First-principles data

Within DFT (r2SCAN), B1 Pt1 Rh5 Zr2 [I4mm] is found to have a density of 11.50 g/cm³, a cohesive energy of 6.53 eV/atom and a states at Fermi level of 0.675 per eV per atom. Within DFT (r2SCAN), Ni2(SeO3)ClF [P212121] is found to have a density of 4.67 g/cm³, an energy above competing phases of 54 meV/atom and a cohesive energy of 4.02 eV/atom.